Formula  Symmetry  System  Functional  Computed electronic band gap [eV]  measured
Cd2SiTe4  I-42m  -  HSE  2.26  -
VB2F8  C2/m  -  rVV10  1.80  -
barium tin oxide (BaSnO2)  Pmmn  on the lattice of SrSnO2  DD-r²SCANH  2.35  -
Al2NP  P3m1  at 2.5 GPa  r²SCANh  0.50  -
KTaO3  Pm-3m  -2.4% uniaxial strain along [001]  GGA-PBEsol  2.12  unstrained KTaO3 (Pm-3m): band gap 3.4 eV
iron sulfide (FeS)  P63/mmc  -  LDA  0.00  FeS (P-62c): band gap 0.1 eV (p-type)
mercury sulfide (HgS)  P42/mnm  -  WC  0.00  HgS (P3121): band gap 2.1 eV (red form)
intermetallic La2PtAu  R-3m  -  HSE  0.00  -